First-principles data

the reaction CHCC(C)CHCHC* → CCHCHC(C)CC* + H* on Ir(211) by RPBE//rev-vdW-DF2 (remark: not checked against measurements) => surface reaction energy ΔE, each adsorbate in its own cell 0.11 eV
amorphous SiO2 with 4.1 OH per nm², carrying the product of O-H* + Ru(dmpd)2 → O-Ru(dmpd)* + Hdmpd, reaction Ru(dmpd)* + H2 → RuH* + Hdmpd, in-plane cell area 1.45 nm² by rev-vdW-DF2//r2SCAN+rVV10 (remark: not checked against measurements; one patch of a glass that a learned potential made; the precursor's own reaction is doubtful; the slab has a lower form) => ΔE_rxn (separated reactants → adsorbed products) -0.23 eV, net reaction energy with reactants and products at infinite separation 2.83 eV, gaseous product desorption energy 3.07 eV
elementary step CHCHCHCHC* + O* → CHCCHCHC* + OH* on Ru(10-11) by r2SCAN+rVV10//rev-vdW-DF2 (remark: not checked against measurements) => surface reaction energy ΔE, each adsorbate in its own cell 0.51 eV
elementary step CH3N(CH)CHCN(CH3)CH3* + O* → CH3N(CH)CHCN(CH2)CH3* + OH* on Co(0001) by RPBE//rev-vdW-DF2 (remark: not checked against measurements) => surface reaction energy ΔE, each adsorbate in its own cell 0.40 eV
H-transfer step from adsorbed SiHCH3 to the Mo(110) surface, SiHCH3* → SiCH3* + H* by rev-vdW-DF2 (remark: not checked against measurements) => surface reaction energy ΔE, each adsorbate in its own cell -0.39 eV
splitting of surface-bound SiH3N(C(CH3)(NCH3))(CH3) into surface-bound SiH2N(C(CH3)(NCH3))(CH3) and one H adatom on the CoSi2(111) slab terminated by silicon by r2SCAN+rVV10//rev-vdW-DF2 (remark: not checked against measurements) => surface reaction energy ΔE, each adsorbate in its own cell -1.90 eV
reaction Zr(CH3)Cp2* → Zr(CH3)(Cp)* + (Cp)* on Si-terminated ZrSi2(021) (axes c < a < b) by rev-vdW-DF2 (remark: this method puts whole depositions too far uphill) => surface reaction energy ΔE, each adsorbate in its own cell -0.24 eV
HCO* dissociation to CO* + H* on the TiN(100) surface exposing both N and Ti by optB88-vdW//rev-vdW-DF2 (remark: not checked against measurements) => surface reaction energy ΔE, each adsorbate in its own cell 0.20 eV
formation of CH3N(CH2)NH2* and H* from (CH3)2NNH2* on the Mo/N-terminated β-Mo2N(001) slab by RPBE//rev-vdW-DF2 (remark: not checked against measurements) => surface reaction energy ΔE, each adsorbate in its own cell -0.30 eV
Pt(111) (clean surface), reaction Mo(NMe2)4 → C8H23MoN4* + H* (by C-H scission; Mo(NMe2)4 = tetrakis(dimethylamido)molybdenum), in-plane cell area 1.07 nm² by optB88-vdW//r2SCAN+rVV10 (remark: not checked against measurements; its electronic state is in doubt) => ΔE_rxn (separated reactants → adsorbed products) -3.52 eV
F-transfer step from adsorbed OC(O)CC(O)CF2O to the Cu(111) surface, OC(O)CC(O)CF2O* → OC(O)CC(O)CFO* + F* by rev-vdW-DF2 (remark: not checked against measurements) => surface reaction energy ΔE, each adsorbate in its own cell -0.55 eV
CH3C(CH)CH2* → CH3C(CH)CH* + H* on the Si-terminated Mo3Si(110) surface by optB88-vdW//rev-vdW-DF2 (remark: not checked against measurements) => surface reaction energy ΔE, each adsorbate in its own cell 0.06 eV
the reaction SiH2N(CH3)2* → SiHN(CH3)2* + H* on Si/Ti-terminated C54-TiSi2(131) (axes a < b < c) by r2SCAN+rVV10//rev-vdW-DF2 (remark: not checked against measurements) => surface reaction energy ΔE, each adsorbate in its own cell -0.03 eV
CH3N* → CH2N* + H* on the Si-terminated NbSi2(10-12) surface by rev-vdW-DF2 (remark: not checked against measurements; the surface itself rearranges) => surface reaction energy ΔE, each adsorbate in its own cell 0.22 eV
SiHCl3* dissociation to SiHCl2* + Cl* on the NiSi(111) surface exposing both Ni and Si by optB88-vdW//rev-vdW-DF2 (remark: not checked against measurements) => surface reaction energy ΔE, each adsorbate in its own cell -1.38 eV
the reaction PO* → O* + P* on Al/Sc-terminated Al3Sc(111) by rev-vdW-DF2 (remark: not checked against measurements) => surface reaction energy ΔE, each adsorbate in its own cell -2.03 eV